zinc-blende InP in F-43m by DFT-HSE06 -> computed E<sub>gap</sub> 1.35 eV [observed: band gap = 1.35 eV (sphalerite, at Γ)]
Rb<sub>3</sub>Au<sub>3</sub>As<sub>2</sub> in R-3m by DFT-HSE06 -> computed E<sub>gap</sub> 1.75 eV
RbAuSe in Pmma by DFT-HSE06 -> computed E<sub>gap</sub> 2.40 eV
Tl<sub>2</sub>SiXeF<sub>6</sub> in I4/mmm by DFT-HSE06 -> computed E<sub>gap</sub> 5.59 eV